DFT results

Within DFT (PBEsol), ZrPdTe4 (P-3m1) (remark: without LO-TO splitting) is found to have a highest-frequency Γ mode without LO–TO splitting of 222 1/cm.

Li3BiS4 (I-42m) was studied in PET-OMAD-S (machine-learned potential) (remark: without LO-TO splitting), where its highest-frequency Γ mode without LO–TO splitting equals 394 1/cm.

Mg4O3F2 (C2/m) was studied in DFT (PBEsol) (remark: without LO-TO splitting), where its highest-frequency Γ mode without LO–TO splitting equals 587 1/cm.

Within DFT (PBEsol), RhPtSi (F-43m) (remark: without LO-TO splitting) is found to have a highest-frequency Γ mode without LO–TO splitting of 364 1/cm.

Ga4Al (C2/m) was studied in HSE06 hybrid DFT (remark: without LO-TO splitting), where its highest-frequency Γ mode without LO–TO splitting equals 201 1/cm.

AgAuSn (I4mm) was studied in DFT (PBEsol) (remark: without LO-TO splitting), where its highest-frequency Γ mode without LO–TO splitting equals 150 1/cm.

BSeCl (Amm2) (under uniaxial strain of +2% in the [010] direction) was studied in DFT-LDA (remark: without LO-TO splitting), where its highest-frequency Γ mode without LO–TO splitting equals 991 1/cm.

Within r2SCAN meta-GGA, In2Al3As3P2 (Imm2) (under 2 GPa pressure) (remark: without LO-TO splitting) is found to have a highest-frequency Γ mode without LO–TO splitting of 430 1/cm.

Mn4Pd4Ge (I4/mmm) (lattice fixed to that of Ag4Pd4Ge) was studied in PET-OMat-S (machine-learned potential) (remark: without LO-TO splitting), where its highest-frequency Γ mode without LO–TO splitting equals 212 1/cm.

Rb2H2SSe (Pm) was studied in SevenNet-l3i5 (machine-learned potential) (remark: without LO-TO splitting), where its highest-frequency Γ mode without LO–TO splitting equals 2798 1/cm.

Within HSE06 hybrid DFT, Y3Ru2Au (P4/mmm) (uniaxial ε_[100] = +3%, ε⊥ = 0) (remark: without LO-TO splitting) is found to have a highest-frequency Γ mode without LO–TO splitting of 210 1/cm.

CdHgVO4 (Cm) was studied in PET-OMat-S (machine-learned potential) (remark: without LO-TO splitting), where its highest-frequency Γ mode without LO–TO splitting equals 800 1/cm.

CS14 (R-3m) (under 3 GPa pressure) was studied in r²SCAN+D3(BJ) (remark: without LO-TO splitting), where its highest-frequency Γ mode without LO–TO splitting equals 1552 1/cm.

Within DFT (PBEsol), Ba6SSe3Te2 (C2/m) (remark: without LO-TO splitting) is found to have a highest-frequency Γ mode without LO–TO splitting of 162 1/cm.

Within PET-OMAD-S (machine-learned potential), scandium sesquitelluride (Sc2Te3) (C2/c) (under 2 GPa pressure) (remark: without LO-TO splitting) is found to have a highest-frequency Γ mode without LO–TO splitting of 258 1/cm.

NaYSeTe (I212121) (+1.6% biaxial strain in the (001) plane, other dimensions held) was studied in r2SCAN meta-GGA (remark: without LO-TO splitting), where its highest-frequency Γ mode without LO–TO splitting equals 220 1/cm.